Simulation summary

Formula & System & Functional & Remark & Result \\
\hline
gas-phase ligand exchange Ir(acac)(cod) + AlCl3 → Ir(cod)Cl + Al(acac)Cl2 & acac: acetylacetonate, cod: 1,5-cyclooctadiene & PW6B95-D3(BJ)//ωB97X-D3(BJ) & not checked against measurements; a lower saddle may exist & enthalpy of the singlet transition state for step 1 of 2 relative to the separated reactants at 298 K -23.3 kJ mol⁻¹ \\
the gas-phase silylation IrCl3 + SiH2Cl2 → Ir(SiHCl2)Cl2 + HCl & - & PBE0-D3(BJ)//ωB97X-D3(BJ) & not checked against measurements; strong spin-orbit coupling is left out & H(TS) − H(separated reactants) at 298 K for triplet step 2 of 2 -66.8 kJ mol⁻¹ \\
gas-phase ligand exchange Rh(EtCp)(CO)2 + Al(CH3)3 → Rh(CH3)(CO)2 + Al(EtCp)(CH3)2 & - & r2SCAN-D4//ωB97X-D3(BJ) & not checked against measurements; one step's saddle wasn't found in DFT & enthalpy of the singlet transition state for step 1 of 2 relative to the separated reactants at 298 K 77.2 kJ mol⁻¹ \\
the gas-phase ligand exchange TiCpCl3 + Al(CH3)3 → Ti(CH3)Cl3 + Al(CH3)2Cp & - & r2SCAN-D4//ωB97X-D3(BJ) & not checked against measurements; a lower saddle may exist & enthalpy of the singlet transition state for step 1 of 2 relative to the separated reactants at 298 K 135.0 kJ mol⁻¹ \\
the gas-phase silylation Hf(N(CH3)2)4 + SiH2Cl2 → Hf(N(CH3)2)3(SiHCl2) + HN(CH3)2 & - & PW6B95-D3(BJ)//ωB97X-D3(BJ) & not checked against measurements; part of the path wasn't followed, so the barrier may be higher & enthalpy of the singlet transition state for step 2 of 2 relative to the separated reactants at 298 K 23.2 kJ mol⁻¹ \\
the gas-phase ligand exchange WH2F4 + AlH3 → WH3F3 + AlH2F & - & ωB97M-V//ωB97X-D3(BJ) & not checked against measurements; part of the path wasn't followed, so the barrier may be higher & enthalpy barrier at 298 K for the singlet channel relative to the free reactants -60.6 kJ mol⁻¹ \\
the gas-phase reaction CoCp(CO)2 + SiF(OSiH3)3 → CoF(CO)2 + Si(OSiH3)3(cyclo[CHCHCHCHCH]) & second reactant: a molecular model of a fluoride; surface modeled: silica & PBE0-D3(BJ)//ωB97X-D3(BJ) & not checked against measurements; another of the model's groups binds in the highest saddle, which may lie too low & H(TS) − H(separated reactants) at 298 K for triplet step 1 of 2 152.5 kJ mol⁻¹ \\
formation of RhCl2 and GeH3Cl from RhCl3 and GeH3 via gas-phase abstraction & - & CCSD(T)//ωB97X-D3(BJ) & the same calculation in ωB97M-V missed its lab check on activation energies; a ground state's spin is unsure; its basis overbinds saddles with such heavy atoms, so the barrier is probably too low & transition-state enthalpy at 298 K relative to the separated reactants, doublet path, step 1 of 2 -221.2 kJ mol⁻¹ \\